zinc-blende indium phosphide, H_{i} migration, path: the lowest for long-range travel, charge +1 by r²SCAN (remark: it may have changed its form; this method missed its lab check) → lowest migration barrier over all orientations under -2% biaxial strain in the (001) plane 0.767 eV